Task: estimate the r2SCAN result for Mn2Pt5Zn in Pbam.
Answer: formation enthalpy -0.6 eV per atom

Task: estimate the r2SCAN+rVV10 result for In4Te in I4/m.
Answer: formation enthalpy -0.1 eV per atom

Task: estimate the r2SCAN result for Ba₅As₃ in P6₃/mcm.
Answer: formation enthalpy -1.3 eV per atom

Task: estimate the r2SCAN result for Ni₄CuAl₃ in P4/mmm.
Answer: formation enthalpy -0.5 eV per atom

Q: What does r2SCAN give for Nd₂ZnSi₃ in Imm2?
A: The formation enthalpy is -0.8 eV per atom.

Q: What does r2SCAN+U give for Li₂FeW₂O₈ in P-1?
A: The formation enthalpy is -2.2 eV per atom.

Q: What does r2SCAN give for Ruddlesden-Popper Ca₂MnO₄ in I4₁/acd?
A: The formation enthalpy is -2.8 eV per atom.

Q: What does r2SCAN give for MnTi₂S₆ in C2/m?
A: The formation enthalpy is -1.2 eV per atom.

Q: What does r2SCAN give for AlSiTe in P-3m1?
A: The formation enthalpy is -0.3 eV per atom.

Q: What does r2SCAN give for KTa₃S₆ in P-62m?
A: The formation enthalpy is -1.4 eV per atom.

Q: What does r2SCAN give for LiAlSi in F-43m?
A: The formation enthalpy is -0.3 eV per atom.

Task: estimate the HSE06 result for ZrTa2O7 in Pa-3.
Answer: formation enthalpy -3.1 eV per atom

Q: What does r2SCAN+U give for perovskite TlCrO₃?
A: The formation enthalpy is -1.6 eV per atom.

Task: estimate the LDA result for NiIrSi in Pnma.
Answer: formation enthalpy -0.6 eV per atom

Q: What does r2SCAN+rVV10 give for ScAsTe in Pnma?
A: The formation enthalpy is -1.1 eV per atom.

Task: estimate the r2SCAN+D4 result for Ac₄Ir₂I in R-3m.
Answer: formation enthalpy -0.9 eV per atom

Task: estimate the r2SCAN+U result for natisite-type Li₂VSiO₅.
Answer: formation enthalpy -2.7 eV per atom

Measurements on TiAl (P4/mmm) find a formation enthalpy of -75 kJ/mol, or -0.39 eV/atom.
Task: estimate the r2SCAN result for B2 TiAl in Pm-3m.
Answer: formation enthalpy -0.3 eV per atom

Task: estimate the r2SCAN result for RuIn₃ in P4₂/mnm.
Answer: formation enthalpy -0.2 eV per atom

Q: What does r2SCAN+rVV10 give for In₃AsTe₆ in P-1?
A: The formation enthalpy is -0.3 eV per atom.

In experiments on Ce3S4 (I-43d), the formation enthalpy is -397 kcal/mol, or -2.46 eV/atom (298 K).
Q: What does r2SCAN give for Th3P4-type Ce₃S₄?
A: The formation enthalpy is -2.4 eV per atom.

Q: What does r2SCAN give for HfZrSeS₅ in Pm?
A: The formation enthalpy is -1.4 eV per atom.

Task: estimate the r2SCAN result for Ba₃IrO₇ in P4/mbm.
Answer: formation enthalpy -2.0 eV per atom

Q: What does r2SCAN give for Ge3Te4 in R3m?
A: The formation enthalpy is 0.0 eV per atom.